Simulation summary

The (101) face of weberite-type Ho3O7Ta was studied in DFT-r2SCAN (remark: 4f levels left out), where its ionization energy equals 6.48 eV.
The (0001) face of trigonal La4O15SrTi4 [P321] was studied in DFT-PBEsol, where its ionization energy equals 5.39 eV.
The (101) surface of K2OsO2Cl4 [I4/mmm] was studied in r²SCAN+rVV10, where its ionization energy equals 6.14 eV.
Within r²SCAN+rVV10, the (100) face of rock-salt PbPo is found to have an ionization energy of 4.61 eV.
The (001) face of tetragonal Cl2CuO2Sr2 [I4/mmm] was studied in DFT-r2SCAN, where its ionization energy equals 5.61 eV.
Within r²SCAN+rVV10, the (100) face of B1 PbTe is found to have an ionization energy of 4.74 eV. In the lab, PbTe (Fm-3m) shows an ionisation energy of 5 eV (photoemission threshold).